stishovite (silicon dioxide), neutral Si vacancy, under +1.5% of biaxial strain in the (001) plane, 24-atom cell by DFT-PBE (remark: doubtful: the moment doesn't fit the electron count, so bands are partly filled on this k-mesh) => net μ_spin per cell 3.108 μB, maximum atom-resolved spin moment 0.313 μB
In₃P₂As (I-4m2, No. 119), (100)-oriented surface, 8.5 Å film by DFT-r2SCAN (remark: doubtful: it includes the strain energy of another functional's geometry) => surface energy 0.65 J m⁻²
AlIn₅N₄As₂ (Cm, No. 8), substitutional Sn on the In site (next to 4 N), 1 in 15 by revPBE => calculated electronic gap between occupied and empty levels 0.000 eV
InAl₃As₄ (P-43m, No. 215) by PET-MAD-S 1.6 (machine-learned potential) => atomic volume 24.2 Å³/atom
Al3PAs2 (Imm2), (010) surface, 12.0 Å film by MACE-MPA-0 (machine-learned potential) => surface energy 0.63 J m⁻²
β-Si3N4 (P63/m), (0001) surface, 4.4 Å film by DFT-PBEsol => electron affinity 4.59 eV; vs measured: Si3N4 (amorphous): electron affinity 2.1 eV
TiZrBa₂O₆ (P4mm, No. 99), substitutional F on the O site (next to 1 Ti), 1 in 24 by HSE03 (remark: doubtful) => net μ_spin per cell 0.250 μB, maximum atom-resolved spin moment 0.087 μB
Ga₆SeS₅, 2D form by DFT (LDA) (remark: doubtful) => IP 5.88 eV
2H-aluminium phosphide by DFT-PBE => atomic volume 20.9 Å³/atom
carbon, B substitutional in a sheet, under +2% of biaxial strain in its plane, 3.12% B by DFT-PBEsol (remark: doubtful: the moment doesn't fit the electron count, so bands are partly filled on this k-mesh) => net μ_spin per cell 0.556 μB, maximum atom-resolved spin moment 0.019 μB
In₂PBr (Pmn2₁, No. 31), (100)-oriented surface, 6.2 Å film by DFT-PBEsol => IP 4.67 eV
MoNb (Cmmm, No. 65), (010)-oriented surface, 18.2 Å film by DFT (LDA) => density of states within about 0.2 eV of the Fermi energy 0.763 states/eV per atom
WNbSi₄ (P2₁/m, No. 11), (010)-oriented surface, 6.9 Å film by MACE-MPA-0 (machine-learned potential) => surface energy 1.84 J m⁻²
Al₅P₂As₃ (I-4m2, No. 119), (100)-oriented surface, 7.9 Å film by DFT-r2SCAN => surface energy 0.91 J m⁻²
VWS₂Se₂ (P-6m2, No. 187), neutral W vacancy, 24-atom cell, from the pure elements by DFT (LDA) (remark: doubtful: it includes the strain energy of another functional's geometry) => ΔEf 4.75 eV
P, Sb substituting for P in a sheet, under +0.8% of biaxial strain in its plane, 12.5% Sb by PBE+D3 (remark: doubtful) => electron affinity 3.83 eV